With r2SCAN meta-GGA, we obtain for V₃Sn (#63) a volume-specific absorption cross-section σ_abs/V of a small sphere in H₂O (400–700 nm) of 11 μm²/μm³ and a volume-specific absorption cross-section σ_abs/V of a small sphere in H₂O (700–1350 nm) of 4.2 μm²/μm³. Calculations on Pd₆PtAg₅ (#71) with r2SCAN meta-GGA yield an unscreened free-carrier plasma energy ħω_p of 4.26 eV, a minimum Drude plasma frequency over polarization directions of 3.87 eV, a plasmonic figure of merit −ε′/ε″ at 633 nm of 0.56, a solar absorptance of an opaque sample of 33 %, a luminous transmittance T_lum for a 10 nm thin film of 29 % and a spectral extent of optical hyperbolicity of 0.00 eV. With HSE06 hybrid DFT, we obtain for Rb₄AgCd₃F₁₂ (#229) a computed E_gap of 2.0 eV. Calculations on Sc₂OBr₂ (#12) with r²SCAN+rVV10 yield a formation energy relative to the convex hull of 14 meV/atom, a crystal binding energy relative to isolated atoms of 5.22 eV atom⁻¹ and a calculated density of 4.08 g/cm^3. With r²SCAN+rVV10, we obtain for Nd5Bi3 (P63/mcm) an average volume per atom of 32 A^3/atom. With HSE06 hybrid DFT, we obtain for K2CoCl2F4 (C2/m) a computed E_g (direct) of 2.68 eV. Calculations on RbLiTlBi (#160) with r²SCAN+rVV10 yield a CBM effective mass of 0.27 m₀. With r2SCAN meta-GGA, we obtain for Li₄Y₃NpSe₈ (#166) an average Bader volume of Li of 4.1 Å^3, an average Bader volume of Y of 15.0 Å^3, an average Bader volume of Np of 21.4 Å^3 and an average Bader volume of Se of 36.8 Å^3.